hydroxylated α-Al$_2$O$_3$(0001) surface with 15.3 bridging OH groups per nm², Cl atom (bonded to Nb; accepting an H bond from O; one of 5 alike) of intact adsorbed NbCl5, 0.73 nm⁻² coverage
functional: HSE06 ΔSCF on r²SCAN+rVV10 geometries
remark: its lab check passed, but had no case like this; a bond of the surface opens
Cl 2p3/2 core-level binding energy (CLBE, from the surface's pre-adsorption vacuum level, aligned to one measured peak): 203.14 eV

hydroxylated (001) face of anatase-phase TiO$_2$ bearing 4.7 terminal OH groups per square nanometer, Cl atom (in ClH2Si; bonded to Si) of the adsorbed product of the step O-H* + SiH2Cl2 → O-SiH2Cl* + HCl, 0.78 nm⁻² coverage
functional: PBEsol ΔSCF on r²SCAN+rVV10 geometries
remark: its lab check passed, but had no case like this; the real surface's full reconstruction is left out; the product may have lower forms
Cl 2p3/2 core-level binding energy (CLBE, from the surface's pre-adsorption vacuum level, aligned to one measured peak): 205.07 eV

bare Cu2O(111), Cl atom (in C3H7Cl2Si; bonded to Si) of reacted Si(nPr)Cl3 (split into C3H7Cl2Si (on Cu and O) and Cl (on Cu)), coverage 0.81 per nm²
functional: HSE06 ΔSCF on r²SCAN+rVV10 geometries
remark: its lab check passed, but had no case like this; another termination may be more stable; the surface is metastable, as it has a lower form; includes a rearrangement of the slab; other products may be lower
Cl 2p3/2 core-level binding energy (CLBE, from the surface's pre-adsorption vacuum level, aligned to one measured peak): 205.33 eV

bare W(110), Cl atom (bonded to Si) of intact adsorbed SiCl4, coverage 0.88 per nm²
functional: r²SCAN ΔSCF on r²SCAN+rVV10 geometries
remark: its lab check passed, but had no case like this; at best metastable, as a reacted form is lower; a charge-transfer final state, so the main line may lie higher
Cl 2p3/2 core-level binding energy relative to E$_F$ (calibrated against one experimental peak): 200.77 eV

bare monoclinic HfO2(001), Cl atom (bonded to 2 Hf of the surface) of reacted SiCl4 (split into Cl3Si (on Hf and O) and Cl (on Hf)), coverage 0.95 per nm²
functional: PBEsol ΔSCF on r²SCAN+rVV10 geometries
remark: its lab check passed, but had no case like this; the surface is metastable, as it has a lower form; includes a rearrangement of the slab; other products may be lower
Cl 2p3/2 core-level binding energy (CLBE, from the surface's pre-adsorption vacuum level, aligned to one measured peak): 204.72 eV

OH/H-terminated Si(100)-(2×1) (one of each per dimer, all OH on the same side of the dimer row), Cl atom (bonded to Si of the surface) of reacted GeCl4 (split into Cl3Ge (on Si) and Cl (on Si)), 0.85 nm⁻² coverage
functional: HSE06 ΔSCF on r²SCAN+rVV10 geometries
remark: its lab check passed, but had no case like this; the surface is metastable, as it has a lower form; includes a rearrangement of the slab; other products may be lower
Cl 2p3/2 core-level binding energy (CLBE, from the surface's pre-adsorption vacuum level, aligned to one measured peak): 203.70 eV

bare Cu(111), Cl atom (in a molecule with no bond to the surface; bonded to Si; one of 3 alike) of intact adsorbed Si(nPr)Cl3, coverage 1.14 per nm²
functional: r²SCAN ΔSCF on r²SCAN+rVV10 geometries
remark: its lab check passed, but had no case like this; at best metastable, as a reacted form is lower
Cl 2p3/2 core-level binding energy relative to E$_F$ (calibrated against one experimental peak): 200.27 eV

ZrO$_2$(-111) (monoclinic, clean surface), Cl atom (in Cl3Si; bonded to Si) of the adsorbed product of the step SiCl3* → SiCl2* + Cl* (earlier: Si2Cl6 dissociates at its bond to SiCl3; SiCl3 = trichlorosilyl), 0.75 nm⁻² coverage
functional: r²SCAN ΔSCF on r²SCAN+rVV10 geometries
remark: its lab check passed, but had no case like this; the product may have lower forms
Cl 2p3/2 core-level binding energy (CLBE, from the surface's pre-adsorption vacuum level, aligned to one measured peak): 203.82 eV

Cl-terminated Si$_{0.5}$Ge$_{0.5}$(100)-(2×1) (one Cl per dimer atom), Cl atom (in CH3AlCl; bonded to Al) of reacted AlMe2Cl (split into CH3AlCl2 (with Cl from the slab, on Cl) and CH3 (on Si)), 0.82 nm⁻² coverage
functional: PBEsol ΔSCF on r²SCAN+rVV10 geometries
remark: its lab check passed, but had no case like this; one random arrangement of the alloy; other products may be lower
Cl 2p3/2 core-level binding energy (CLBE, from the surface's pre-adsorption vacuum level, aligned to one measured peak): 204.21 eV

pristine titanium (0001) substrate, Cl atom (in Cl4Mo; bonded to Mo, and to 2 Ti of the surface) of the adsorbed product of the step MoCl5 → MoCl4* + Cl*, 0.84 nm⁻² coverage
functional: PBEsol ΔSCF on r²SCAN+rVV10 geometries
remark: its lab check passed, but had no case like this; the product may have lower forms
Cl 2p3/2 core-level binding energy relative to E$_F$ (calibrated against one experimental peak): 199.76 eV

hydroxylated wurtzite ZnO(0001) surface with 5.6 OH per nm² in bridge sites, Cl atom (bonded to O and Zn of the surface; accepting an H bond from O) of reacted Cl2 (split into Cl (on Zn) and Cl (on O and Zn)), 0.92 nm⁻² coverage
functional: PBEsol ΔSCF on r²SCAN+rVV10 geometries
remark: its lab check passed, but had no case like this; the slab has an unscreened polarization field; the slab's own field lowers the top's lines by roughly 0.2 eV against the substrate's; other products may be lower; less sure, as electrons probably drifted into a level that the hole pulls down
Cl 2p3/2 core-level binding energy (CLBE, from the surface's pre-adsorption vacuum level, aligned to one measured peak): 203.88 eV

AlN(10-10), with one F on each top Al and one H on each top N, Cl atom (bonded to Al of the surface; accepting an H bond from N) of reacted BCl3 (split into BCl2F (with F from the slab, with no bond to the surface) and Cl (on Al)), 1.08 nm⁻² coverage
functional: HSE06 ΔSCF on r²SCAN+rVV10 geometries
remark: its lab check passed, but had no case like this; other products may be lower
Cl 2p3/2 core-level binding energy (CLBE, from the surface's pre-adsorption vacuum level, aligned to one measured peak): 205.12 eV

pristine cobalt (0001) substrate, Cl atom (bonded to Mo, and to 3 Co of the surface) of intact adsorbed MoOCl4, 1.19 nm⁻² coverage
functional: r²SCAN ΔSCF on r²SCAN+rVV10 geometries
remark: its lab check passed, but had no case like this; at best metastable, as a reacted form is lower
Cl 2p3/2 core-level binding energy relative to E$_F$ (calibrated against one experimental peak): 198.82 eV

pristine InP(110), Cl atom (bonded to Si, and to In of the surface) of intact adsorbed SiMe3Cl, 0.68 nm⁻² coverage
functional: r²SCAN ΔSCF on r²SCAN+rVV10 geometries
remark: its lab check passed, but had no case like this
Cl 2p3/2 core-level binding energy (CLBE, from the surface's pre-adsorption vacuum level, aligned to one measured peak): 204.91 eV

pristine GaAs(110), Cl atom (bonded to Zr; one of 2 alike) of intact adsorbed ZrCl4, 0.74 nm⁻² coverage
functional: HSE06 ΔSCF on r²SCAN+rVV10 geometries
remark: its lab check passed, but had no case like this
Cl 2p3/2 core-level binding energy (CLBE, from the surface's pre-adsorption vacuum level, aligned to one measured peak): 203.69 eV

siloxane-bridged α-quartz SiO$_2$(0001), bare, Cl atom (bonded to Al) of intact adsorbed AlMe2Cl, 0.70 nm⁻² coverage
functional: HSE06 ΔSCF on r²SCAN+rVV10 geometries
remark: its lab check passed, but had no case like this
Cl 2p3/2 core-level binding energy (CLBE, from the surface's pre-adsorption vacuum level, aligned to one measured peak): 203.98 eV

pristine niobium (110) substrate, Cl atom (in Cl4Mo; bonded to Mo, and to 3 Nb of the surface; one of 4 alike) of the adsorbed product of the step MoCl5 → MoCl4* + Cl*, 0.81 nm⁻² coverage
functional: r²SCAN ΔSCF on r²SCAN+rVV10 geometries
remark: its lab check passed, but had no case like this; the product may have lower forms
Cl 2p3/2 core-level binding energy relative to E$_F$ (calibrated against one experimental peak): 200.02 eV

(111)-oriented CoSi$_2$ with a bare surface ending in the atomic planes Si, Co, Si, Cl atom (bonded to Mo) of intact adsorbed MoOCl4, 0.91 nm⁻² coverage
functional: RPBE ΔSCF on r²SCAN+rVV10 geometries
remark: its lab check passed, but had no case like this; partly dissociated, with a bond stretched by over 18%; at best metastable, as a reacted form is lower; a charge-transfer final state, so the main line may lie higher
Cl 2p3/2 core-level binding energy relative to E$_F$ (calibrated against one experimental peak): 197.67 eV

Mo(110)-(2×1)-O (θ = 1/2, 3-fold hollow sites), Cl atom (bonded to Mo, and to 2 Mo of the surface) of intact adsorbed MoOCl4, 0.89 nm⁻² coverage
functional: PBEsol ΔSCF on r²SCAN+rVV10 geometries
remark: its lab check passed, but had no case like this; partly dissociated, with a bond stretched by over 18%; at best metastable, as a reacted form is lower
Cl 2p3/2 core-level binding energy relative to E$_F$ (calibrated against one experimental peak): 198.89 eV

pristine TiN(100), Cl atom (in Cl4W; bonded to W, and to Ti of the surface; one of 4 alike) of reacted WCl6 (split into Cl4W (on N and Ti) and 2 × Cl (on Ti)), 0.86 nm⁻² coverage
functional: PBEsol ΔSCF on r²SCAN+rVV10 geometries
remark: its lab check passed, but had no case like this; other products may be lower
Cl 2p3/2 core-level binding energy relative to E$_F$ (calibrated against one experimental peak): 199.14 eV

bare InAs(110), Cl atom (in Cl3Ti; bonded to Ti; one of 3 alike) of the adsorbed product of the step TiCl4 → TiCl3* + Cl*, coverage 0.64 per nm²
functional: r²SCAN ΔSCF on r²SCAN+rVV10 geometries
remark: its lab check passed, but had no case like this; the product may have lower forms
Cl 2p3/2 core-level binding energy (CLBE, from the surface's pre-adsorption vacuum level, aligned to one measured peak): 204.22 eV

bare NiSi(010), in the setting Pnma, whose b is the shortest axis, Cl atom (bonded to Ga, and to Ni of the surface) of intact adsorbed GaCl3, coverage 0.89 per nm²
functional: RPBE ΔSCF on r²SCAN+rVV10 geometries
remark: its lab check passed, but had no case like this; the thin slab distorts; the surface is metastable, as it has a lower form; partly dissociated, with a bond stretched by over 18%; at best metastable, as a reacted form is lower
Cl 2p3/2 core-level binding energy relative to E$_F$ (calibrated against one experimental peak): 198.58 eV

pristine In$_{0.5}$Ga$_{0.5}$As(110), Cl atom (bonded to Ga of the surface) of reacted Si2Cl6 (split into Cl5Si2 (on As) and Cl (on Ga)), 0.69 nm⁻² coverage
functional: HSE06 ΔSCF on r²SCAN+rVV10 geometries
remark: its lab check passed, but had no case like this; the alloy is an ordered stand-in; other products may be lower
Cl 2p3/2 core-level binding energy (CLBE, from the surface's pre-adsorption vacuum level, aligned to one measured peak): 202.77 eV

pristine iridium (111) substrate, Cl atom (in Cl3Ti; bonded to Ti) of the adsorbed product of the step TiCl4 → TiCl3* + Cl*, 0.98 nm⁻² coverage
functional: r²SCAN ΔSCF on r²SCAN+rVV10 geometries
remark: its lab check passed, but had no case like this; the product may have lower forms
Cl 2p3/2 core-level binding energy relative to E$_F$ (calibrated against one experimental peak): 198.11 eV

bare C54-TiSi2(001), Cl atom (bonded to Mo, and to Ti of the surface; one of 4 alike) of intact adsorbed MoCl5, coverage 0.64 per nm²
functional: RPBE ΔSCF on r²SCAN+rVV10 geometries
remark: its lab check passed, but had no case like this; the thin slab distorts; the surface is metastable, as it has a lower form; at best metastable, as a reacted form is lower
Cl 2p3/2 core-level binding energy relative to E$_F$ (calibrated against one experimental peak): 198.56 eV

(111) facet of Y$_2$O$_3$ in the bixbyite structure, hydroxylated to 3.1 bridging OH per nm², Cl atom (in Cl3Hf; bonded to Hf; accepting an H bond from O) of reacted HfCl4 (split into Cl3Hf (on O and Y) and Cl (on Y)), 0.52 nm⁻² coverage
functional: r²SCAN ΔSCF on r²SCAN+rVV10 geometries
remark: its lab check passed, but had no case like this; other products may be lower
Cl 2p3/2 core-level binding energy (CLBE, from the surface's pre-adsorption vacuum level, aligned to one measured peak): 202.21 eV

bare NiAl(110), Cl atom (bonded to W, and to Al of the surface; Cl-W 2.73 Å, Cl-surface Al 2.26 Å; one of 2 alike) of intact adsorbed WCl6, coverage 1.08 per nm²
functional: r²SCAN ΔSCF on r²SCAN+rVV10 geometries
remark: its lab check passed, but had no case like this; partly dissociated, with a bond stretched by over 18%; may be in another magnetic state; at best metastable, as a reacted form is lower
Cl 2p3/2 core-level binding energy relative to E$_F$ (calibrated against one experimental peak): 198.08 eV

zinc-blende ZnS(110), with one H2S for each top Zn, a third of them split into SH and H, Cl atom (in Cl4Hf; bonded to Hf; Cl-Hf 2.37 Å) of reacted HfCl4 (turned into Cl4H2HfS (with H2S from the slab, on S and Zn)), coverage 0.82 per nm²
functional: PBEsol ΔSCF on r²SCAN+rVV10 geometries
remark: its lab check passed, but had no case like this; the surface is metastable, as it has a lower form; other products may be lower
Cl 2p3/2 core-level binding energy (CLBE, from the surface's pre-adsorption vacuum level, aligned to one measured peak): 203.86 eV

pristine aluminum (111) substrate, Cl atom (in Cl4W; bonded to W; one of 2 alike) of the adsorbed product of the step WCl5 → WCl4* + Cl*, 0.91 nm⁻² coverage
functional: RPBE ΔSCF on r²SCAN+rVV10 geometries
remark: its lab check passed, but had no case like this; the product may have lower forms
Cl 2p3/2 core-level binding energy relative to E$_F$ (calibrated against one experimental peak): 198.24 eV

θ-TaN(0001), with a full layer of NH in the places of the next N, Cl atom (in Cl3H2NTa; bonded to Ta; accepting 2 H bonds from N; one of 3 alike) of the adsorbed product of the step N-TaCl4* + NH2 → N-TaCl3(NH2)* + Cl (earlier: TaCl5 binds at N-H and loses Cl as HCl), 1.12 nm⁻² coverage
functional: PBEsol ΔSCF on r²SCAN+rVV10 geometries
remark: its lab check passed, but had no case like this; an idealized termination; the slab is probably too thin, so it may be 0.4 eV off; the product may have lower forms
Cl 2p3/2 core-level binding energy relative to E$_F$ (calibrated against one experimental peak): 198.86 eV